Computed values

the reaction BH2OCH(CH2N(CH3)2)(CH3)* → dmap* + BH2* on Cu(111), dmap: 1-dimethylamino-2-propoxide | rev-vdW-DF2 | length of the breaking B-O bond in the transition state: 2.20 angstrom | rigid-slab imaginary frequency at the first-order saddle point, given as a positive number: 279 cm^-1 | q_Bader(ads) at the TS: -0.63 e | ZPE difference between transition state and initial state: -0.05 eV
the reaction BHOH* → BH* + OH* on W(110) | rev-vdW-DF2 | length of the breaking B-O bond in the transition state: 2.07 angstrom | rigid-slab imaginary frequency at the first-order saddle point, given as a positive number: 311 cm^-1 | q_Bader(ads) at the TS: -0.93 e | ZPE difference between transition state and initial state: -0.05 eV